- reaction Ru(dmbd)(CO)3(g) + 3 H2(g) → Ru(s) + 2 C2H4(g) + 3 CO(g) + 2 CH4(g), dmbd: 2,3-dimethylbutadiene: CCSD(T) with measured sublimation enthalpies reaction enthalpy at 298 K 0.89 eV
- reaction 4/3 AlH3(N(CH3)3)(g) + MoBr4(g) → Mo(s) + 4/3 AlBr3(g) + 4/3 N(CH3)3(g) + 2 H2(g): CCSD(T) with measured sublimation enthalpies reaction enthalpy at 298 K -4.19 eV
- reaction 1/2 [RhCl(CO)2]2(g) → Rh(s) + 2 CO(g) + Cl(g): ωB97M-V with measured sublimation enthalpies (remark: this method missed its lab check) reaction enthalpy at 298 K 2.80 eV
- reaction Ir(MeCp)(chd)(g) + 63/4 O2(g) → Ir(s) + 12 CO2(g) + 15/2 H2O(g), chd: 1,3-cyclohexadiene: ωB97M-V with measured sublimation enthalpies (remark: this method missed its lab check) reaction enthalpy at 298 K -68.44 eV
- the reaction RuH2(PF3)4(g) + Al(CH3)3(g) → RuAl(s) + 4 PF3(g) + 1/2 C2H6(g) + 2 CH4(g): ωB97M(2) with measured sublimation enthalpies and rev-vdW-DF2's formation energy of the solid (remark: the same calculation in ωB97M-V missed its lab check) reaction enthalpy at 298 K -0.07 eV
- reaction 3 MoO2Br2(g) + 4 SiHCl3(g) + 4 H2(g) → MoSi2(s) + 2 MoOBr3(g) + 2 SiCl4(g) + 4 HCl(g) + 4 H2O(g): CCSD(T) with measured sublimation enthalpies and rev-vdW-DF2's formation energy of the solid reaction enthalpy at 298 K 0.51 eV
- reaction NiCp(NO)(g) + 2 SiH4(g) → NiSi2(s) + CpH(g) + H2(g) + NH3(g) + H2O(g): ωB97M-V with measured sublimation enthalpies and rev-vdW-DF2's formation energy of the solid (remark: this method missed its lab check) reaction enthalpy at 298 K -5.94 eV